In$_4$Ga$_4$P$_3$As$_5$ (#156), substitutional Sn impurity at the P site (next to 3 Ga and 1 In), 1 out of 9 / r²SCAN / energy of substitution: 1.43 eV
CaLaPdCu (F-43m), Sr substituting for La, 1 in 8 / PBEsol (remark: doubtful) / energy of substitution: 0.43 eV
wurtzite InN (P63mc), Cl substituting for N, 1 in 18 / PBEsol (remark: doubtful) / energy of substitution: 0.52 eV
HfTa$_2$Nb$_3$N$_6$ (#187), substitutional Zr impurity at the Ta site, 1 out of 8 / r2SCAN+D3(BJ) / energy of substitution: -1.13 eV
spinel ZnGa$_2$O$_4$, substitutional C impurity at the Zn site, 1 out of 4 / PBEsol / energy of substitution: 5.91 eV
In$_4$N$_2$AsSb (#25), substitutional Te impurity at the As site, 1 out of 4 / MACE-MPA-0 (machine-learned potential) / energy of substitution: -0.05 eV
AgCu$_2$ (#8), substitutional Zn impurity at the Cu site (site 3 of 6), 1 out of 24 / LDA (remark: doubtful: it includes the strain energy of another functional's geometry) / energy of substitution: -0.47 eV
BaP$_2$O$_4$H$_4$ (#68), substitutional F impurity at the O site, 1 out of 16 / HSE06+D3(BJ) / energy of substitution: 1.83 eV